Computed values

| Crystal | Space group | Case | Theory | Remark | Result |
|---|---|---|---|---|---|
| Ga2Al4N3As3 | P3m1 | Se substituting for As (next to 1 Al and 3 Ga), 1 in 9 | HSE12s | - | electronic DOS in a window of about ±0.4 eV centered on the Fermi energy 0.095 states/eV per atom |
| CdSTe$_3$Zn$_3$ | Pmm2, no. 25 | neutral Te vacancy defect (v$_{\mathrm{Te}}$) (next to 2 Cd and 2 Zn), 32-site supercell | r2SCAN meta-GGA | - | average nearest-neighbor outward relaxation at the defect site -0.157 Å; largest host-atom relaxation distance 0.872 Å |
| Bi$_2$Cs$_5$Cu(11$\bar{2}$0) surface | R$\bar{3}$m, no. 166 | 9.7 Å slab | DFT (PBEsol) | doubtful: the gap is so narrow that the bands may be crossed or inverted | theoretical E$_{gap}$ 0.04 eV |
| AgO$_3$Se | P2$_1$/m, no. 11 | free-standing 2D crystal, 2 ML | r2SCAN+rVV10 | - | workfunction 5.95 eV |
| MgScZr | P4/nmm | (100) surface, 8.0 Å film | DFT (PBEsol) | - | theoretical E$_{gap}$ 0.00 eV |
| L12 MnNi3 | Pm-3m | Pd substituting for Ni, 1 in 24 | r2SCAN meta-GGA | - | electronic DOS in a window of about ±0.4 eV centered on the Fermi energy 0.648 states/eV per atom; spin polarisation near the Fermi level -23.29 %; total magnetization of the cell 43.3 μB; maximum local spin moment 3.610 μB |
| WC-type NbN | P-6m2 | Y substituting for Nb, 1 in 18 | r2SCAN meta-GGA | - | unit-cell edge length a 2.972 Å; lattice parameter c 2.881 Å; average distance from the dopant site to its 6 nearest neighbors 2.334 Å; relative change in volume per atom 1.467 % |
| perovskite IrO$_3$Sr(001) surface | Pnma, no. 62 | 5.5 Å slab | HSE06 hybrid DFT | doubtful: it includes the strain energy of another functional's geometry | specific surface energy 1.16 J/m² |
| CrMnV$_2$ | P4/mmm, no. 123 | Cr-site Sb (Sb$_{\mathrm{Cr}}$), 1-in-8 replacement | r2SCAN meta-GGA | - | unit-cell edge length a 4.099 Å; lattice parameter c 2.898 Å; average distance from the dopant site to its 8 nearest neighbors 2.618 Å; relative change in volume per atom 2.489 % |
| GeSb$_2$Zr$_6$(10$\bar{1}$0) surface | P$\bar{6}$2m, no. 189 | 19.5 Å slab | HSE06 hybrid DFT | - | theoretical E$_{gap}$ 0.00 eV |
| Sn3Se4 | C2/m | (001) surface, 6.2 Å film | HISS | doubtful: it includes the strain energy of another functional's geometry | specific surface energy 0.32 J/m² |
| Al$_8$IrRh$_2$ | P1, no. 1 | - | PBEsol+DMFT | - | long-time d-shell moment in the paramagnet (maximum over sites) 0.051 μB; maximum instantaneous local moment of a d shell 1.104 μB |
| Al$_3$HfZr$_{12}$ | P4/mmm, no. 123 | neutral Hf on the Al site (Hf$_{\mathrm{Al}}$) (site 1 of 2), pure-element reservoirs, 32-atom supercell | r2SCAN meta-GGA | - | formation energy E$_f$ 1.90 eV |
| Mg3CdHf4Bi4 | Amm2 | - | r2SCAN meta-GGA | - | electronic DOS in a window of about ±0.4 eV centered on the Fermi energy 0.432 states/eV per atom; ΔE$_{mix}$ vs. I4/mmm MgHfBi and I4/mmm CdHfBi 2.410 meV per atom |
| GeNi$_4$Zn$_3$ | Fmmm, no. 69 | - | HSE06 hybrid DFT | - | electronic DOS in a window of about ±0.4 eV centered on the Fermi energy 0.299 states/eV per atom |
| paratellurite (O$_2$Te) | - | Te-site Cu (Cu$_{\mathrm{Te}}$), 1-in-16 replacement | WC | doubtful: the moment doesn't fit the electron count, so bands are partly filled on this k-mesh | total magnetization of the cell 0.814 μB; maximum local spin moment 0.080 μB |